Simulation summary

a 3-atom Ag cluster on Al(111), lowest heaped or upright form by r2SCAN+rVV10 → shortest Ag-Ag distance within the cluster 2.67 Å, shortest distance to a surface Al atom 2.59 Å, net Hirshfeld spin moment on the cluster 0.0 μB, adhesion energy against the free cluster frozen in this shape (positive if bound) 4.25 eV
stack of α-In2Se3-type Ga2Se3 (fourfold side down), α-In2Se3-type Ga2Se3 (fourfold side up) and α-In2Se3-type Ga2Se3 (fourfold side down) (bottom to top) in AbBcA BcAaB AbBcA stacking, stacking written from the bottom layer up, anion sites capitalized by HSE06-D3(BJ) on r2SCAN+rVV10 geometries (remark: not checked against measurements) → electrostatic potential step (vacuum above minus below) -1329.6 mV, out-of-plane 2D polarization (positive upward) -11.773 pC/m
a-InGaZnO (In:Ga:Zn = 3:1:2), O atom (neighbours In at 2.05 Å (which has 5 O), In at 2.08 Å (5 O), In at 2.31 Å (6 O), In at 2.56 Å (6 O)), pristine structure from quench run 3, 1 eV line broadening, absolute energy scale set by the measured peak of ZnO by r2SCAN with half a core hole (remark: such values missed their lab check; a learned potential made the glass) → onset of the O K-edge absorption (where the cross-section reaches 0.25 Mb) 531.38 eV, centroid of the O K-edge absorption (over 528 to 548 eV) 538.23 eV, peak energy of the O K-edge absorption (1st of 3 peaks) 533.2 eV, peak energy of the O K-edge absorption (2nd of 3 peaks) 536.9 eV, peak energy of the O K-edge absorption (3rd of 3 peaks) 544.8 eV
a Si dangling bond (backed by two Ge and one O) near the interface of HfO2/SiO2 on Si0.75Ge0.25(001) strained to Si, 0.4 Å into the Si0.75Ge0.25 from interface 4, the lower (001) face of Si0.75Ge0.25 against SiO2, total charge 0, reaction: Si-H + H′2 → Si-H′ + HH′ by r2SCAN + transition-state theory with a kT/h prefactor (remark: one path at one site in one model; the reactants have a lower arrangement; the same calculation in HSE06 missed its lab check) → log10 of the zero-point-corrected forward rate per second (at 125 °C) -7.4, log10 of the zero-point-corrected forward rate per second (at 400 °C) 1.1